| compound | theory | result |
|---|---|---|
| Pd(001) on LaAlO3(10−10) (rhombohedral perovskite structure) | r2SCAN+rVV10 with HSE06 band edges | n-type SBH 2.55 eV |
| Ba(110)/V-terminated VB2(0001) (aluminium diboride structure) interface | r2SCAN+rVV10 | work of separation (WoS) 2.03 J/m²; work of adhesion (limited to the metal's work of cohesion) 0.80 J/m²; contact angle θ 0 °; interlayer distance at the interface 2.84 Å |